First-principles data

crystal & case & functional & remark & equilibrium charge state with E_F = E_VBM of Si₀.₅Ge₀.₅ [e] & q (E_F at Si₀.₅Ge₀.₅ CBM) [e] \\
\hline
Ge dangling bond (backed by two Si and one Ge) with B in place of the Ge near the interface of SiO2 on relaxed Si0.5Ge0.5(001) & depth in Si₀.₅Ge₀.₅ = 0.9 Å, relative to interface 1 & DFT-HSE06 & one site in one model; shallow levels aren't counted & 0.00 & -1 \\